DFT results

1. strontium silicide (SrSi2) in P6_3/mmc, hexagonal: r2SCAN meta-GGA energy per atom referenced to the I41/amd structure 28.14 meV per atom